gas-phase silylation Co(tmeda)Cl2 + Si2H6 → Co(tmeda)(SiH3)Cl + SiH3Cl, tmeda: tetramethylethylenediamine; ωB97X-D3(BJ); activation entropy at 298 K and 1 bar (from separated reactants, quartet path): -190.1 J/(mol K); zero-point contribution to the activation enthalpy (from separated reactants, quartet path): 7.8 kJ/mol
the gas-phase ligand exchange CuCl + SiH2I2 → CuI + SiH2ClI; ωB97X-D3(BJ); molar activation entropy from infinitely separated reactants along the singlet reaction path at 1 bar and 298 K: -148.2 J/(mol K); ZPVE term in the enthalpy barrier for the singlet channel with respect to infinitely separated reactants: 1.9 kJ mol⁻¹
gas-phase reaction SiCl(CH3)3 + Si(OH)(OSiH3)3 → Si(CH3)3(OSi(OSiH3)3) + HCl, second reactant: a molecular model of a lone silanol; surface modeled: silica; ωB97X-D3(BJ); molar activation entropy from infinitely separated reactants along the singlet reaction path at 1 bar and 298 K: -205.8 J/(mol K); ZPVE term in the enthalpy barrier for the singlet channel with respect to infinitely separated reactants: 5.9 kJ mol⁻¹
Pt(CH2CHCH2)2 + HCl → Pt(CH2CHCH2)Cl + CH3CHCH2 (gas-phase protonolysis); ωB97X-D3(BJ); molar activation entropy from infinitely separated reactants along the singlet reaction path at 1 bar and 298 K: -130.2 J/(mol K); ZPVE term in the enthalpy barrier for the singlet channel with respect to infinitely separated reactants: 1.4 kJ mol⁻¹